| Compound | Case | Functional | Remark | E_seg,min (from a bulk Rh substitutional site, negative if bound) [eV] |
|---|---|---|---|---|
| chlorine impurity at the CSL Σ9 (221)[1-10] symmetric tilt boundary in fcc rhodium | one solute atom per 0.87 nm² | PBEsol | the same calculation in r2SCAN missed its lab check | -1.22 |